First-principles data

Crystal & Space group & Method & net magnetization [μB per atom] \\
\hline
BaRh2Bi2 & P21/m & r2SCAN+rVV10 & 0.0 \\
ScZr2PS4 & R-3m, no. 166 & r2SCAN & 0.0 \\